Computed values

Crystal & Space group & Case & Theory & Strain perpendicular to the (0001) plane [%] \\
\hline
trigonal Sn$_5$S$_7$ & P-3m1, trigonal & +0.8% (0001) biaxial strain & r2SCAN+rVV10 & -0.914 \\
rhombohedral Ni$_3$PdSc$_4$ & R-3m, rhombohedral & -1% (0001) biaxial strain & r²SCAN & 0.963 \\
rhombohedral InGa$_2$B$_2$Bi$_5$ & R3m, rhombohedral & +3.6% (0001) biaxial strain & r²SCAN & -2.022 \\
hexagonal Au$_5$Mo & P-62m, hexagonal & -1% (0001) biaxial strain & r²SCAN & 0.988 \\
trigonal Zn$_4$Cd$_2$S$_5$Te & P3, trigonal & -4.5% (0001) biaxial strain & r²SCAN & 3.193 \\
rhombohedral Zn$_2$Cd$_5$Se$_7$ & R3m, rhombohedral & +0.5% (0001) biaxial strain & HSE & -0.389 \\
Au2Pb3 & P63/mmc & +1% biaxial strain in the (0001) plane & r²SCAN & -1.726 \\
rhombohedral Al$_2$Ga$_2$B$_3$As$_7$ & R3m, rhombohedral & +3% (0001) biaxial strain & HSE & -1.096 \\